{"compound": "bare Mo(110) slab", "system": "bis(ethylcyclopentadienyl)ruthenium adsorbed on a full inhibitor layer of butylphosphonic acid (bound by BuPO3H2 → PC4H10O3* + ½ H2; 5.9 per nm²), less one molecule per cell,, 1.54 nm² surface unit cell", "method": "r²SCAN+rVV10", "remark": "not checked against measurements; the reference layer relaxed to a lower form", "energy change on adsorption of the intact molecule (negative if bound) [eV]": -0.66}
{"compound": "SiO2 (amorphous, low density)", "system": "one Kr atom, guest in the most stable position of one cell, its centre 3.42 Å from the nearest atom of the empty glass, nearest guest–host pair Kr–O at 3.44 Å", "method": "PBE0-D3(BJ) on r²SCAN+rVV10 geometries", "remark": "not checked against measurements; the glass is a bond-switching model", "dissolution energy (referenced to the free gas, negative if favorable) [eV]": -0.27}